H2O adsorbed on Ru(10-15) precovered with 1.2 chd per nm², 1.69 nm² cell, chd: 1,3-cyclohexadiene by optB88-vdW//rev-vdW-DF2 (remark: the same calculation in rev-vdW-DF2 missed its lab check on clean surfaces; the clean surface's cell may differ in width) -> weakening of adsorption relative to the clean surface (positive if weaker) 0.17 eV
atomic H adsorbed on Mo(321) precovered with 1.2 C6H6 per nm², 1.67 nm² cell by r²SCAN+rVV10//rev-vdW-DF2 (remark: the same calculation in rev-vdW-DF2 missed its lab check on clean surfaces; the clean surface's cell may differ in width) -> weakening of adsorption relative to the clean surface (positive if weaker) -0.04 eV
SiH(CH3)3 adsorbed on Ir(111) precovered with 7.8 Cl per nm², 1.03 nm² cell by r²SCAN+rVV10//rev-vdW-DF2 (remark: the same calculation in rev-vdW-DF2 missed its lab check on clean surfaces; it may split as it lands; the search may have missed a lower arrangement of the layer) -> weakening of adsorption relative to the clean surface (positive if weaker) 0.20 eV
SiH₂CH₃ adsorbed on a Ni/Si-terminated NiSi(111) slab already carrying 1.3 iPr-amd per nm², 1.54 nm² cell, iPr-amd: N,N'-diisopropylacetamidinate by r²SCAN+rVV10//rev-vdW-DF2 (remark: the same calculation in rev-vdW-DF2 missed its lab check on clean surfaces; the clean surface's cell may differ in width) -> weakening of adsorption relative to the clean surface (positive if weaker) 0.12 eV
OOH on PF₃/Rh(111) at a precoverage of 3.0 PF₃/nm², surface cell area 1.01 nm² by r²SCAN+rVV10//rev-vdW-DF2 (remark: the same calculation in rev-vdW-DF2 missed its lab check on clean surfaces; an adsorbed state may be short-lived; a bond is so stretched that an adsorbate may be little more than its pieces; includes a transfer of charge that depends on the cell, and is probably overstated; the slab's lower magnetic state isn't used) -> weakening of adsorption relative to the clean surface (positive if weaker) -0.08 eV